Computed values

ωB97X-D3(BJ) predicts that the transition state of the gas-phase ligand exchange Pt(MeCp)(CH3)3 + SiCl4 → Pt(MeCp)(CH3)2Cl + SiCl3CH3 (singlet path) has a Si-C distance (forming bond) of 1.88 Å and a Si-C Mayer bond order (forming bond) of 1.06.

GGA-PBEsol predicts that the band of the antisymmetric C-H stretch of CH3 bonded to two Rh (one mode per cell) at the reacting site after the step AlMe3 → AlMe2* + Me* on clean Rh(111) (A_cell = 1.0 nm²) (remark: the product may have lower forms) has a mean length of the stretching bonds of 1.107 Å.

HSE predicts that Y at the Zr position in HfZrO4 (Pc) (polar orthorhombic phase, Hf and Zr in alternate (001) planes, charge 0, spin 1/2, about C1 symmetry, nucleus: O with 2 Hf at 2.05 to 2.28 Å and 1 Zr at 2.18 Å, 2.39 Å from the atom with the most spin) (remark: a lower, rearranged state exists) has a principal ¹⁷O hyperfine value (smallest in size) of 7.08 MHz, a principal ¹⁷O hyperfine value (middle in size) of 7.88 MHz, a principal ¹⁷O hyperfine value (largest in size) of -123 MHz and a core-polarization part of the isotropic ¹⁷O hyperfine coupling of 37.5 MHz.

r²SCAN predicts that grain-boundary diffusion of H along the Σ11 (113)[1-10] symmetric tilt boundary of fcc Au (remark: this method missed its lab check) has an activation energy including any defect formation (along [1-10]) of 0.20 eV, an activation energy including any defect formation (along [33-2]) of 0.25 eV, an activation energy in the easiest direction minus the bulk's of 0.03 eV and an activation energy in the easiest direction minus the bulk's, plus the segregation energy of -0.21 eV.

HSE predicts that the N-S pair (N_O–S_O) in ZnO (charge +2, spin 1/2, about C1 symmetry, nucleus: Zn with 3 O at 1.95 to 1.97 Å and 1 N at 2.05 Å, 2.05 Å from the atom with the most spin) (remark: the isotropic part lacks core polarization) has a principal ⁶⁷Zn hyperfine value (smallest in size) of -7.61 MHz, a principal ⁶⁷Zn hyperfine value (middle in size) of -10.4 MHz and a principal ⁶⁷Zn hyperfine value (largest in size) of -11.5 MHz.

DD-PBE0 on HSE06 geometries gives the C-Ca pair (C_N–Ca_Al) in AlN (charge -1, spin 1/2, about C3v symmetry, nucleus: Al with 3 N at 1.89 to 1.90 Å and 1 C at 1.92 Å, 1.92 Å from the atom with the most spin, mean of 3 alike) a quadrupole coupling eQVzz/h of ²⁷Al of -6.03 MHz and a net spin on the atom (in its Voronoi cell) of 0.008 electrons.

r²SCAN on HSE06 geometries gives the B-Be pair (B_N–Be_B) in h-BN (P6_3/mmc) (at the measured lattice, charge 0, spin 1/2, about Cs symmetry, nucleus: N with 3 B at 1.45 to 1.47 Å, 2.51 Å from the atom with the most spin, mean of 2 alike) (remark: the sign means little, as η is near 1) a quadrupole coupling eQVzz/h of ¹⁴N of 0.22 MHz.

r²SCAN+rVV10 predicts that an m-ZrO2 (001) slab in vacuum (P21/c, 6 cation layers) (2×1 cell, bare, 1 Sn_Zr per 54 Å² cell, dopants in the outermost cation layer) (remark: this method missed its lab check) has a segregation energy from the film's middle (negative if favorable) of -0.137 eV per Sn.